First-principles data

[SevenNet-l3i5 (machine-learned potential)] Ge3P4Pd (I-42m, no. 121): G_VRH = 15.42 GPa, isotropic Young's modulus in the Voigt–Reuss–Hill (VRH) scheme = 43.42 GPa, C11 = 96.68 GPa, C12 = 71.81 GPa, C13 = 69.88 GPa, C33 = 94.59 GPa
[PET-MAD-S 1.6+D3(BJ) (machine-learned potential)] Pt2S3Se3Sn (P3m1, no. 156): G_VRH = 30.48 GPa, isotropic Young's modulus in the Voigt–Reuss–Hill (VRH) scheme = 76.06 GPa, C11 = 155.0 GPa, C12 = 49.14 GPa, C13 = 22.47 GPa, C33 = 45.01 GPa